Simulation summary

Formula	Space group	System	Method	Remark	Result	lab value
Sc3Ga2Al2N7	R3m	-	PBEsol	-	formation energy per atom -1.27 eV/atom	-
Pb₂Si₂CGe₃	Cmm2, orthorhombic	-	PET-MAD-S 1.6 (machine-learned potential)	-	average volume per atom 22.9 Å^3/atom	-
Sn₂Zr₂S₇Se	P3m1, trigonal	-	mTASK	-	directional harmonic mean hole mass ⟨1/m_h*⟩⁻¹ 0.383 m₀; median optical excitation energy 6.278 eV	-
NbMo₂O₈	C2/m, monoclinic	-	PBEsol	-	avg. NN distance at the Nb site (6 neighbors) 1.976 Å	-
MgCd2Zn3Te6	Cm	-2.25% biaxial strain in the (010) plane	r2SCAN	-	directional harmonic mean hole mass ⟨1/m_h*⟩⁻¹ 0.283 m₀; E(ε) − E(0) 8.259 meV/atom; mean biaxial stress (tension positive) -1.792 GPa	-
Au4Cu	I4/mmm	-	MACE-MPA-0 (machine-learned potential)	-	Hill-averaged shear modulus G_H 23.07 GPa; Young's modulus E in the Hill approximation 65.43 GPa; Poisson's ratio (Hill) 0.418; polycrystalline longitudinal sound velocity 3.129 km s⁻¹; S-wave velocity of the polycrystalline material 1.174 km s⁻¹; Debye temperature from elastic constants 154.6 K	-
AlRuO₃	Pm3̄m, cubic	-	PBEsol	doubtful	optical reflectivity at a wavelength of 589 nm 59.88 %; real refractive index (589 nm) 1.271; k (589 nm) 2.741	-
rhombohedral S	R3̄, rhombohedral	-	DSH	-	computed E_gap 4.25 eV	S (Fddd): band gap 2.6 eV (300 K)